Calculated properties

* Zr3Co2Cu3 (space group P-62m): EAM (force field) (remark: doubtful: it relaxed to a cell whose proportions differ from the given one's by over 8%; without LO-TO splitting) highest Γ-point phonon frequency 277 cm-1
* Pd₇Pt₂ (space group P3̄1m): MACE-MPA-0 (machine-learned potential) (remark: without LO-TO splitting) highest Γ-point phonon frequency 184 cm-1
* Co₂Sc₂Si (space group Immm): MACE-MPA-0 (machine-learned potential) (remark: without LO-TO splitting) highest Γ-point phonon frequency 326 cm-1
* BeK₂Rb₂As₂ (space group R3̄m): DFT (PBEsol) (remark: without LO-TO splitting) highest Γ-point phonon frequency 775 cm-1
* SrMg2Sn2 (space group P4/nmm): PET-OMAD-S (machine-learned potential) (remark: without LO-TO splitting) highest Γ-point phonon frequency 292 cm-1
* Ag₂Pt₇ (space group P3̄1m): DFT (PBEsol) (remark: without LO-TO splitting) highest Γ-point phonon frequency 195 cm-1
* BaRh2Sb (space group R-3m): PET-OMat-S (machine-learned potential) (remark: without LO-TO splitting) highest Γ-point phonon frequency 199 cm-1
* Al₂Ni₂CoTi (space group Cmmm): EAM (force field) (remark: without LO-TO splitting) highest Γ-point phonon frequency 314 cm-1